DFT results

DFT (PBEsol) gives NbGaBr6 (R-3) an elastic modulus C13 of 7.97 GPa, an elastic modulus C33 of 25.60 GPa, an elastic modulus C44 of 11.93 GPa, a VRH Poisson's ratio of 0.221, a longitudinal sound speed in the polycrystalline material of 2.313 km/s and a speed of sound (shear waves, polycrystal) of 1.385 km/s.
r2SCAN meta-GGA predicts that BaCd2 (P6/mmm) (remark: doubtful: it relaxed to a cell whose proportions differ from the given one's by over 8%) has an elastic modulus C13 of 19.76 GPa, an elastic modulus C33 of 25.07 GPa, an elastic modulus C44 of 7.76 GPa, a VRH Poisson's ratio of 0.344, a longitudinal sound speed in the polycrystalline material of 2.571 km/s and a speed of sound (shear waves, polycrystal) of 1.253 km/s.
DFT (PBEsol) predicts that La2NiZn (R3m) has an elastic modulus C13 of 24.35 GPa, an elastic modulus C33 of 18.82 GPa, an elastic modulus C44 of 21.67 GPa, a Drude plasma energy ħω_p averaged over directions of 2.805 eV, an ωp (basal plane) of 3.037 eV and a ħω_p,c of 2.271 eV.
HSE06 hybrid DFT gives NbZn2Ga (P4/mmm) an elastic modulus C13 of 74.88 GPa, an elastic modulus C33 of 236.7 GPa, an elastic modulus C44 of 93.92 GPa, a VRH Poisson's ratio of 0.228, a longitudinal sound speed in the polycrystalline material of 5.611 km/s and a speed of sound (shear waves, polycrystal) of 3.330 km/s.
DFT-LDA gives CsSbSTe (R3m) an elastic modulus C13 of 26.93 GPa, an elastic modulus C33 of 69.83 GPa, an elastic modulus C44 of 24.48 GPa, a VRH Poisson's ratio of 0.277, a longitudinal sound speed in the polycrystalline material of 3.479 km/s and a speed of sound (shear waves, polycrystal) of 1.932 km/s.
DFT (PBEsol) predicts that HfZrZn2 (P4mm) has an elastic modulus C13 of 90.26 GPa, an elastic modulus C33 of 158.3 GPa, an elastic modulus C44 of 69.30 GPa, a Drude plasma energy ħω_p averaged over directions of 4.448 eV, an ωp (basal plane) of 5.016 eV and a ħω_p,c of 3.005 eV.
PBEsol+D3(BJ) gives Be2CuGaSe4 (I-42m) an elastic modulus C13 of 64.69 GPa, an elastic modulus C33 of 119.4 GPa, an elastic modulus C44 of 52.93 GPa, a VRH Poisson's ratio of 0.290, a longitudinal sound speed in the polycrystalline material of 5.093 km/s and a speed of sound (shear waves, polycrystal) of 2.768 km/s.
HSE06 hybrid DFT predicts that BaRaPd2O6 (P3m1) has an elastic modulus C13 of 21.01 GPa, an elastic modulus C33 of 212.9 GPa, an elastic modulus C44 of 11.22 GPa, a VRH Poisson's ratio of 0.314, a longitudinal sound speed in the polycrystalline material of 3.787 km/s and a speed of sound (shear waves, polycrystal) of 1.973 km/s.
HSE06 hybrid DFT gives Al4GaN5 (R-3m) an elastic modulus C13 of 68.38 GPa, an elastic modulus C33 of 689.9 GPa, an elastic modulus C44 of 188.7 GPa, a VRH Poisson's ratio of 0.184, a longitudinal sound speed in the polycrystalline material of 10.79 km/s and a speed of sound (shear waves, polycrystal) of 6.708 km/s.
DFT (PBEsol) predicts that Ra2SrBr6 (P-62m) has an elastic modulus C13 of 22.85 GPa, an elastic modulus C33 of 44.76 GPa, an elastic modulus C44 of 16.73 GPa, a VRH Poisson's ratio of 0.310, a longitudinal sound speed in the polycrystalline material of 2.982 km/s and a speed of sound (shear waves, polycrystal) of 1.563 km/s.
DFT (PBEsol) gives CsKLi2Te2 (P4mm) an elastic modulus C13 of 11.76 GPa, an elastic modulus C33 of 19.92 GPa, an elastic modulus C44 of 6.86 GPa, a VRH Poisson's ratio of 0.264, a longitudinal sound speed in the polycrystalline material of 2.788 km/s and a speed of sound (shear waves, polycrystal) of 1.580 km/s.
DFT (PBEsol) predicts that V2CuC (R3m) has an elastic modulus C13 of 129.1 GPa, an elastic modulus C33 of 283.6 GPa, an elastic modulus C44 of 37.78 GPa, a Drude plasma energy ħω_p averaged over directions of 4.018 eV, an ωp (basal plane) of 4.092 eV and a ħω_p,c of 3.865 eV.
DFT (PBEsol) gives Ca3BSbO3 (P6_3/mmc) an elastic modulus C13 of 28.64 GPa, an elastic modulus C33 of 103.1 GPa, an elastic modulus C44 of 35.44 GPa, a VRH Poisson's ratio of 0.227, a longitudinal sound speed in the polycrystalline material of 5.940 km/s and a speed of sound (shear waves, polycrystal) of 3.530 km/s.
DFT (PBEsol) predicts that TiAgZnIn (P4mm) has an elastic modulus C13 of 91.41 GPa, an elastic modulus C33 of 139.7 GPa, an elastic modulus C44 of 59.78 GPa, a Drude plasma energy ħω_p averaged over directions of 4.141 eV, an ωp (basal plane) of 4.300 eV and a ħω_p,c of 3.803 eV.
r2SCAN meta-GGA predicts that Zr2TiCu (P4/mmm) has an elastic modulus C13 of 96.27 GPa, an elastic modulus C33 of 151.4 GPa, an elastic modulus C44 of 63.36 GPa, a VRH Poisson's ratio of 0.317, a longitudinal sound speed in the polycrystalline material of 5.204 km/s and a speed of sound (shear waves, polycrystal) of 2.697 km/s.
optB88-vdW gives Ca2SCl2 (P-3m1) an elastic modulus C13 of 19.28 GPa, an elastic modulus C33 of 34.05 GPa, an elastic modulus C44 of 14.80 GPa and a VRH Poisson's ratio of 0.260.
HSE06 hybrid DFT predicts that Au2CuSn (R3m) has an elastic modulus C13 of 66.35 GPa, an elastic modulus C33 of 131.6 GPa, an elastic modulus C44 of 3.83 GPa, a VRH Poisson's ratio of 0.452, a longitudinal sound speed in the polycrystalline material of 2.850 km/s and a speed of sound (shear waves, polycrystal) of 0.846 km/s.
HISS gives Cu3AgCl4 (I-42m) an elastic modulus C13 of 39.90 GPa, an elastic modulus C33 of 48.37 GPa, an elastic modulus C44 of 11.42 GPa and a VRH Poisson's ratio of 0.411.
DFT (PBEsol) gives Ir4Bi4TeSe3 (R3) an elastic modulus C13 of 88.57 GPa, an elastic modulus C33 of 206.4 GPa, an elastic modulus C44 of 80.26 GPa, a VRH Poisson's ratio of 0.270, a longitudinal sound speed in the polycrystalline material of 4.226 km/s and a speed of sound (shear waves, polycrystal) of 2.372 km/s.
HSE06 hybrid DFT gives Ba2Au (P-3m1) an elastic modulus C13 of 5.44 GPa, an elastic modulus C33 of 16.59 GPa, an elastic modulus C44 of 3.68 GPa, a VRH Poisson's ratio of 0.290, a longitudinal sound speed in the polycrystalline material of 1.931 km/s and a speed of sound (shear waves, polycrystal) of 1.050 km/s.
DFT (PBEsol) gives Sc2GaAlN4 (P3m1) an elastic modulus C13 of 123.2 GPa, an elastic modulus C33 of 220.7 GPa, an elastic modulus C44 of 56.84 GPa, a VRH Poisson's ratio of 0.330, a longitudinal sound speed in the polycrystalline material of 7.858 km/s and a speed of sound (shear waves, polycrystal) of 3.962 km/s.
DFT-LDA gives Y2SnS (R-3m) an elastic modulus C13 of 80.52 GPa, an elastic modulus C33 of 125.8 GPa, an elastic modulus C44 of 54.76 GPa, a VRH Poisson's ratio of 0.356, a longitudinal sound speed in the polycrystalline material of 4.565 km/s and a speed of sound (shear waves, polycrystal) of 2.158 km/s.
DFT (PBEsol) gives Zn4SSeTe2 (P3m1) an elastic modulus C13 of 34.82 GPa, an elastic modulus C33 of 111.0 GPa, an elastic modulus C44 of 22.18 GPa, a VRH Poisson's ratio of 0.304, a longitudinal sound speed in the polycrystalline material of 4.161 km/s and a speed of sound (shear waves, polycrystal) of 2.209 km/s.
DFT (PBEsol) gives WPdNi2 (I-4m2) an elastic modulus C13 of 207.6 GPa, an elastic modulus C33 of 397.4 GPa, an elastic modulus C44 of 141.8 GPa, a VRH Poisson's ratio of 0.330, a longitudinal sound speed in the polycrystalline material of 5.501 km/s and a speed of sound (shear waves, polycrystal) of 2.769 km/s.